An interstitial Ti atom in Ge (at the measured lattice, charge +1, spin 3/2, about Td symmetry, nucleus: Ge with 4 Ge at 2.44 to 2.45 Å, 4.71 Å from the atom with the most spin, mean of 12 alike) was studied in DD-PBE0 on HSE06 geometries (remark: the isotropic part lacks core polarization), where its ⁷³Ge Fermi contact hyperfine interaction equals -0.91 MHz and its b(⁷³Ge) (hyperfine tensor with A∥ = a + 2b) equals 0.03 MHz.
Within BEEF-vdW on rescaled rev-vdW-DF2 geometries, atomic C on the N-terminated ε-TaN(10-11) surface (C at its most stable site, 1.2 atoms/nm²) (remark: the same calculation in rev-vdW-DF2 missed its lab check on pure metals) is found to have an adsorption energy of carbon with respect to gaseous CH4 less 2 H2 (negative values are exothermic) of 1.81 eV.
Within r²SCAN, an O atom (bonded to 4 Zn; 3.66 Å from the defect) at interstitial H (charge -1; as a hydroxyl; nearest metals Zn at 2.2 Å, Zn at 2.4 Å, In at 2.5 Å, Zn at 2.7 Å and In at 2.7 Å) in amorphous In-Ga-Zn-O (In:Ga:Zn = 5:1:6) (remark: such values missed their lab check; a learned potential made the glass; it may ionize in a larger cell; metals trap two of the electrons, and in HSE06 such forms are almost never as stable as charge +1) is found to have a nuclear quadrupole coupling constant C_Q of ¹⁷O of 1.93 MHz and an asymmetry parameter η of the electric field gradient tensor of 0.46.
Mo((CH3)3CN)2Cl2 adsorbed on Mo(110) precovered with 11.4 H per nm² (1.75 nm² cell) was studied in RPBE//rev-vdW-DF2 (remark: the same calculation in rev-vdW-DF2 missed its lab check on clean surfaces), where its adsorption energy ΔE_ads (exothermic negative) equals -0.88 eV.
A complex of a substitutional B impurity and a lattice vacancy in C (space group Fd-3m, #227) (overall spin moment 1 μB when the defect charge is 0, 2 μB when it is -1) was studied in HISS (remark: this method missed its lab check), where its (0/-) level relative to the valence band maximum equals 2.14 eV and its (0/-) level's depth below the conduction band minimum equals 3.87 eV.
Substitutional Pd on the Mo site in Mo3Al (space group Pm-3n, #223) was studied in r²SCAN (remark: not checked against measurements), where its defect formation energy of dissolved Pd, chemical potentials fixed by bulk Pd and bulk Mo equals 0.94 eV.
Within r2SCAN + T-matrix and Boltzmann transport, an interstitial W atom in c-BP (with 1 × 10²⁰ cm⁻³ of charge-neutral defects) (remark: this method missed its lab check; rough, as a distortion around the defect is nearly unstable; its structure depends on the supercell's size) is found to have an average phonon-defect relaxation rate 1/τ at 1.5 THz, force-constant change only of 4.1 ns⁻¹, an average phonon-defect relaxation rate 1/τ at 2 THz, force-constant change only of 21 ns⁻¹, an average phonon-defect relaxation rate 1/τ at 3 THz, force-constant change only of 680 ns⁻¹, an average phonon-defect relaxation rate 1/τ at 4 THz, force-constant change only of 250 ns⁻¹, an average phonon-defect relaxation rate 1/τ at 6 THz, force-constant change only of 220 ns⁻¹ and an average phonon-defect relaxation rate 1/τ at 8 THz, force-constant change only of 200 ns⁻¹.
Within HSE, substitutional Pd on the Ga site in GaAs (charge 0, spin 3/2, about Td symmetry, nucleus: As with 4 Ga at 2.45 to 2.46 Å, 10.12 Å from the atom with the most spin, mean of 12 alike) (remark: the ground state is unsure; the isotropic part lacks core polarization; in a test radical the isotropic part was over 25% off the all-electron value) is found to have a smallest-magnitude principal value of the ⁷⁵As hyperfine tensor of 2.52 MHz, a principal HFCC A(⁷⁵As), intermediate in magnitude of 2.54 MHz and a ⁷⁵As A-tensor principal value A_3 (ordered by increasing magnitude) of 4.81 MHz.
Within ωB97X-D3(BJ), the oxidative addition (OA) saddle point of the gas-phase reaction RhH(CO)3 + Si2H6 → RhH(SiH3)2(CO)3 (singlet reaction channel) is found to have a modulus of the imaginary frequency ω‡ of 183 cm-1 and a sum of Hirshfeld atomic charges Σq over the fragment from reactant 1 of 0.09 e.
a regular Si atom (as a self-trapping site) near the interface of SiO2 on Si(001) (2.3 Å into the amorphous SiO2 from interface 2, at a site bonded to 4 O) was studied in HSE (remark: one site in one model), where its net spin magnetic moment in charge state 0 equals 0.00 μB.
Si on Ga's site with added H near the interface of pseudomorphic Al0.25Ga0.75N on GaN(0001) (in the GaN, 3.6 Å away from interface 1 with Al0.25Ga0.75N, gallium face (0001)) was studied in HISS (remark: one site in one model; shallow levels aren't counted; the passivant doesn't stay bonded at the defect), where its thermodynamically stable charge state for E_F at the GaN valence band maximum equals 2 e and its stable charge state at the CBM of GaN equals 0.00 e.
Within GGA-PBEsol, the band of the antisymmetric Al-O stretch of OH bonded to three Al (7 modes per cell) on chlorinated α-Al2O3(0001), with 5.1 terminal Cl and 5.1 bridging OH per nm² (1.4 nm² surface cell) (remark: such values missed their lab check in r2SCAN+rVV10) is found to have an intensity-weighted mean harmonic frequency of 629 cm-1.
Within RPBE//rev-vdW-DF2, the reaction Ru(cymene)(chd)* → Ru(chd)* + cymene* on Ru(10-15) precovered with 5.9 NH per nm² (1.69 nm² cell, chd: 1,3-cyclohexadiene, cymene: p-cymene) (remark: the layer rearranges into a higher form than its reference, and a lower one may exist; an adsorbate's ring lies on the surface, and has nearly left its metal; an adsorbed state may be short-lived; the barrier may be far too high, as the path may not begin at the reactant's lowest pose; the search may have missed a lower arrangement of the layer; the reactant is unbound in this method, so this means little) is found to have a transition-state energy relative to the adsorbed reactant of 0.74 eV.
interphase-boundary diffusion of Y along coincidence-matched Rh(111)/O-terminated α-quartz SiO2(0001) (13:4 coincidence cell, rotation angle 13.9°, SiO2 strained by -1.5% and -1.5%) was studied in RPBE (remark: the same calculation in r2SCAN missed its lab check; an idealized interface; metastable, as the host can rebuild around the defect; the defect probably lies lower away from the interface), where its E_m^[-101] (Y interstitial/interstitialcy) equals 3.23 eV and its E_m^[1-21] (Y interstitial/interstitialcy) equals 3.23 eV.
manganese cluster (n = 6) on a monolayer MoSe2 support (lowest-energy isomer identified, without surface reaction) was studied in rev-vdW-DF2 (remark: the same calculation in r2SCAN+rVV10 missed its lab check; rests on an intact structure that is metastable against reacting with the surface; the program warned about an electronic state; its magnetic state differs between methods), where its binding energy of one atom to the rest of the adsorbed cluster, relative to an isolated adatom (positive if bound) equals 1.39 eV.
the reaction AlI3* + CuCl* → AlClI3* + Cu* on Al/Cu-terminated η2-CuAl(001) (axes b < c < a) was studied in rev-vdW-DF2 (remark: the barrier may be too low, as DFT didn't follow the whole path), where its transition-state Cu–Cl bond length for the bond being broken equals 3.15 Å, its Al-Cl bond length in the transition state (forming bond) equals 3.69 Å, its imaginary frequency of the transition state (magnitude, rigid slab) equals 27 cm-1, its transition-state net Bader charge of the adsorbate equals -1.37 e and its change in forward activation energy on including zero-point energy equals -0.01 eV.
The band of the bend of CH bonded to two C and Ru (the 5th highest in wavenumber of 6 such; 2 modes per cell) at the reacting site after the step RuCp2 → Ru(C5H5)* + C5H5* on pristine W(110) (1.1 nm² surface cell) was studied in r2SCAN+rVV10 (remark: not checked against measurements; the product may have lower forms), where its I_IR per cell (E ⊥ surface) equals 0.2 km/mol.
The reaction Zr(NMe2)2* + F* + HNMe2(g) → Zr(NMe2)3* + HF(g) at a top Zr atom (originally bonded to 6 F) on a-ZrF4 (1.39 nm² supercell) was studied in ωB97M-V//r2SCAN+rVV10 (remark: not checked against measurements; a state may be metastable; one site of one small amorphous model), where its reaction energy of the ligand's uptake equals 1.30 eV.
Within r2SCAN on HSE06 geometries, a complex of substitutional N on the O site and a vacant La site in hexagonal La2O3 (charge -3, spin 1/2, on the O site with 6 La at a mean 2.73 Å, about C1 symmetry, nucleus: N with 5 La at 2.42 to 2.77 Å, part of the defect and with the most spin) is found to have a ¹⁴N quadrupole coupling constant e²qQ/h of 5.72 MHz and a Voronoi spin population of the atom of 0.883 electrons.
An O atom (bonded to 4 In at 2.07 to 2.26 Å) in amorphous In-Zn mixed oxide with a molar In-to-Zn ratio of 1:1 (pristine, quenched model 5) was studied in LAK on r2SCAN geometries (remark: such values missed their lab check; a learned potential made the glass), where its nuclear quadrupole coupling constant C_Q of ¹⁷O equals -1.31 MHz.
Within r2SCAN with a full core hole, an O atom (neighbours Ga at 1.81 Å (which has 4 O), In at 2.06 Å (5 O), In at 2.11 Å (6 O); 2.13 Å from the defect) at an O vacancy (charge +2; the missing O was bonded to 1 In, 1 Ga and 1 Zn; nearest metals Ga at 2.4 Å, In at 2.5 Å, Zn at 2.6 Å, Ga at 2.8 Å and Zn at 3.3 Å) in amorphous InGaZnO4 of low density (5.24 g/cm³) (1 eV broadening, energy scale calibrated to ZnO's measured peak) (remark: such values missed their lab check; a learned potential made the glass) is found to have an onset energy of the oxygen K-edge NEXAFS spectrum at the 0.25 Mb level of 532.07 eV, an O K-edge absorption centroid position in the 528–548 eV window of 538.64 eV, a location of the 1st of 3 maxima in the O K-edge absorption cross-section of 534.1 eV, an O K-edge absorption peak energy (2nd of 3 peaks) of 536.6 eV and an O K-edge XAS peak energy E_peak (3rd of 3) of 540.2 eV.
Within HISS, H_i near the SiO2/Si-strained Si0.75Ge0.25(110) interface (in the Si0.75Ge0.25, 9.4 Å from interface 2, relaxed at charge +1 with bonds to 1 Ge + 1 Si and at charge -1 with bonds to 1 Si) (remark: one site in one model; includes a wider rearrangement of the stack; its depth differs with its charge; the same calculation in HSE06 missed its lab check) is found to have a +1/-1 CTL relative to the Si0.75Ge0.25 VBM of 0.76 eV.
Within HSE06 on r2SCAN+rVV10 geometries, rs-ZnO with 12.5% La and 6.25% charge-compensating vacancies on the cation sites (zero stress, one Zn39La6O48 special quasirandom structure (SQS)) (remark: the same calculation in r2SCAN+rVV10 missed its lab check) is found to have an energy relative to the wurtzite phase of 209.8 meV per formula unit.
Within BEEF-vdW on rescaled rev-vdW-DF2 geometries, atomic oxygen occupying a subsurface interstice of silicon/titanium-terminated TiSi(210) (axes b < c < a, 1.0 O atoms/nm², most stable site up to 2.15 Å deep) (remark: the same calculation in rev-vdW-DF2 missed its lab check on pure metals; a host atom moved far off its site) is found to have an absorption energy E_abs (O from gaseous H2O minus H2, negative values exothermic) of 0.06 eV and an energy referenced to oxygen adsorbed on the surface of 1.56 eV.
Within HSE06 on r2SCAN geometries, an O atom (bonded to 2 In and 1 Ga; to 4 In without the defect; 3.55 Å from the defect) at interstitial H (charge -1; as a hydroxyl; nearest metals In at 2.4 Å, In at 2.5 Å, In at 2.5 Å, In at 2.6 Å and Ga at 3.0 Å) in amorphous In-Ga mixed oxide with a molar In-to-Ga ratio of 2:1 (remark: such values missed their lab check; a learned potential made the glass; metals trap two of the electrons, and in HSE06 such forms are almost never as stable as charge +1; includes a lasting rearrangement of the glass) is found to have a nuclear quadrupole coupling constant C_Q of ¹⁷O of 4.58 MHz.
Within ωB97M-V/SMD//B3LYP-D4 with no outer waters and a literature proton hydration energy, the aqueous equilibrium [Fe(H3SiO4)(H2O)5]⁺ ⇌ [Fe(H3SiO4)(OH)(H2O)4] + H⁺ (ligand, in any protonation state: silicate) (remark: this method missed its lab check; the method's mean absolute error on like measurements is 4.1 log units) is found to have a −log₁₀ K_a (T = 25 °C) of 10.6 and a standard Gibbs free energy of reaction at 25 °C of 60.3 kJ/mol.
Within HSE06 on r2SCAN geometries, an O atom (bonded to 3 In and 1 Zn; 2.83 Å from the defect) at interstitial H (charge -1; as H on metal; nearest metals In at 2.0 Å, In at 2.0 Å, Zn at 2.6 Å, Zn at 3.0 Å and Ga at 3.2 Å) in amorphous In-Ga-Zn-O (In:Ga:Zn = 5:1:3) (remark: such values missed their lab check; a learned potential made the glass; usually not the lowest form at this charge) is found to have a nuclear quadrupole coupling constant C_Q of ¹⁷O of -1.50 MHz.
Within ωB97M-V//ωB97X-D3(BJ), the gas-phase protolysis Ti(N(CH3)2)3Cp + HCOOH → Ti(N(CH3)2)2(HCOO)Cp + HN(CH3)2 (remark: this method missed its lab check on transition metals' reaction enthalpies) is found to have a 298 K reaction enthalpy of -78.1 kJ/mol, a Gibbs free energy of reaction at 100 °C and 1 bar of -72.8 kJ/mol, a Gibbs free energy of reaction at 200 °C and 1 bar of -71.8 kJ/mol, a Gibbs free energy of reaction at 300 °C and 1 bar of -70.9 kJ/mol and a Gibbs free energy of reaction at 400 °C and 1 bar of -70.0 kJ/mol.
The band of the Si-H stretch of SiH bonded to three Si (4 modes per cell) at the reacting site after the step GeCl4(g) → GeCl3* + Cl* (at two bonded surface atoms (bare Si and bare Si)) on otherwise hydrogen-terminated Si(110) surface (1.3 nm² surface cell) was studied in GGA-PBEsol (remark: the product may have lower forms), where its mean bond distance of the stretching bonds equals 1.503 Å.
Within HISS, Al on Si's site with added H near the interface of nitrided SiO2 on the polar faces of 4H-SiC (interface 1, nitrided SiO2 against the Si face ((0001)) of 4H-SiC, 0.5 Å into the 4H-SiC) (remark: one site in one model; its depth differs with its charge; not checked against measurements) is found to have a dissociation energy for release of a free H atom, defect charge q = 0 in both initial and final states of 4.69 eV, a binding energy of H relative to the gas-phase atom (Fermi energy at the valence-band maximum of 4H-SiC, positive if favourable) of 4.69 eV and a H binding energy relative to the gas-phase atom (positive when bound, E_F midway between the VBM and CBM of 4H-SiC) of 3.22 eV.
A complex of substitutional Ga on the In site and a vacant In site in bixbyite In2O3 (space group Ia-3, #206) (6-fold O-coordinated In site (mean distance 2.19 Å) and 6-fold O-coordinated In site (mean distance 2.19 Å), total magnetic moment 3 μB for q = +2 and 2 μB for q = +1) was studied in DD-r2SCAN (remark: the same atoms are lower as another defect; such barriers missed their lab check, and real ones can be far lower), where its electron capture barrier from Marcus theory (initial charge state +2) equals 0.37 eV.
bond cleavage in adsorbed SiI2N(C(CH3)(NCH(CH3)2))(CH(CH3)2) yielding the adsorbates SiIN(C(CH3)(NCH(CH3)2))(CH(CH3)2) and I on CoSi(100) with mixed Co/Si termination was studied in rev-vdW-DF2 (remark: this method missed its lab check; close to its periodic image, so may depend on the cell's size), where its transition-state energy relative to the adsorbed reactant equals 0.16 eV.